Simulation summary

Q: What does r2SCAN ΔSCF on r2SCAN+rVV10 geometries give for a surface Co atom (bonded to 9 Co, and to Si and Cl of the adsorbate; 0.2 Å above the adsorbate-free surface's top heavy atom; one of 3 alike) beside reacted Si2Cl6 (split into Cl3Si2 (on Co) and 3 × Cl (on Co)) on Co(0001) (clean surface) (surface coverage 1.19 nm⁻²) (remark: its lab check passed, but had no case like this; its calibration, in a metal, may not carry over; other products may be lower; about the mean of a spin-split line)?
A: The core-level Co 2p3/2 binding energy (from the Fermi level, calibrated to one measured line) is 778.25 eV.